DFT results

Q: What does r2SCAN molecular dynamics give for a primary knock-on oxygen atom in SiO2 (α-quartz form, 0 K, 180-atom system, knock-on in the [1 -0.75 -0.25 0.2] direction of an atom with 2 bonded Si neighbours, aimed 66° away from one, initial line of flight missing the O site 3.0 Å ahead by 1.4 Å) (remark: this method missed its lab check in oxides; may be off, as a trajectory didn't conserve energy well; from the kinematics of one head-on collision with a free atom)?
A: The E_min of Xe ions to transfer Ed (any surviving defect) is 42.3 eV and the minimum incident electron energy to transfer the threshold displacement energy (any surviving defect) is 108 keV.

Q: What does r2SCAN molecular dynamics give for a recoiling O atom in Si2N2O (sinoite structure, axes c < b < a, bonded to 2 Si, 200-atom cell at 0 K, kicked about 3° off [0-10], 100° from pointing at a bonded neighbour) (remark: this method missed its lab check in oxides; from the kinematics of one head-on collision with a free atom)?
A: The E_min of Xe ions to transfer Ed (any surviving defect) is 32.3 eV and the minimum incident electron energy to transfer the threshold displacement energy (any surviving defect) is 84.2 keV.

Q: What does r2SCAN molecular dynamics give for a primary knock-on silicon atom in Si (Fd-3m) (T = 0 K, 144 atoms, CN = 4 (Si), initial velocity along [-0.49 -1 -0.87], 56° off the PKA→bonded neighbor vector, impact parameter b = 1.4 Å to Si 3.6 Å ahead) (remark: not checked against measurements; may be too low, as the damage wasn't relaxed; from the kinematics of one head-on collision with a free atom)?
A: The E_min of Xe ions to transfer Ed (any surviving defect) is 31.0 eV and the minimum incident electron energy to transfer the threshold displacement energy (any surviving defect) is 194 keV.

Task: estimate the r2SCAN molecular dynamics result for a primary knock-on carbon atom in SiC (F-43m) (PKA bonded to 4 Si, 184-atom supercell, 0 K, recoil along [-0.08 -1 -0.75], 33° from the direction to a bonded neighbor, impact parameter 0.5 Å relative to the C atom 3.0 Å ahead) (remark: not checked against measurements; the damage lies in a narrow window, as a stronger kick left none; from the kinematics of one head-on collision with a free atom).
Answer: E_min of Xe ions to transfer Ed (any surviving defect) 92.5 eV and minimum incident electron energy to transfer the threshold displacement energy (any surviving defect) 137 keV

Q: What does r2SCAN molecular dynamics give for a primary knock-on oxygen atom in MgO (Fm-3m) (T = 0 K, 184 atoms, CN = 6 (Mg), initial velocity along [-0.38 0.53 1], 33° off the PKA→bonded neighbor vector, impact parameter b = 1.1 Å to Mg 1.8 Å ahead) (remark: this method missed its lab check in oxides; from the kinematics of one head-on collision with a free atom)?
A: The E_min of Xe ions to transfer Ed (any surviving defect) is 88.3 eV and the minimum incident electron energy to transfer the threshold displacement energy (any surviving defect) is 207 keV.

Task: estimate the r2SCAN molecular dynamics result for a recoiling Ge atom in SiGe (F-43m) (bonded to 4 Si, 144-atom cell at 0 K, kicked about 3° off [100], 52° from pointing at a bonded neighbour, on a line that passes 1.8 Å from the Si atom 4.2 Å ahead) (remark: not checked against measurements; from the kinematics of one head-on collision with a free atom).
Answer: E_min of Xe ions to transfer Ed (any surviving defect) 17.9 eV and minimum incident electron energy to transfer the threshold displacement energy (any surviving defect) 392 keV

Q: What does r2SCAN molecular dynamics give for a primary knock-on carbon atom in C (Fd-3m) (T = 0 K, 184 atoms, CN = 4 (C), initial velocity along [-1 -0.32 -0.49], 54° off the PKA→bonded neighbor vector, impact parameter b = 0.4 Å to C 2.9 Å ahead) (remark: not checked against measurements; from the kinematics of one head-on collision with a free atom)?
A: The E_min of Xe ions to transfer Ed (any surviving defect) is 133 eV and the minimum incident electron energy to transfer the threshold displacement energy (any surviving defect) is 189 keV.

Q: What does r2SCAN molecular dynamics give for a primary knock-on oxygen atom in HfO2 (monoclinic baddeleyite structure, axes a < b < c, β = 99°, bonded to 3 Hf, 192-atom cell at 0 K, kicked about 3° off the line of one of its bonds, away from that neighbour, 33° from pointing at a bonded neighbour, 112° from the c axis, on a line that passes 1.0 Å from the O atom 2.3 Å ahead) (remark: this method missed its lab check in oxides; from the kinematics of one head-on collision with a free atom)?
A: The E_min of Xe ions to transfer Ed (any surviving defect) is 73.3 eV and the minimum incident electron energy to transfer the threshold displacement energy (any surviving defect) is 177 keV.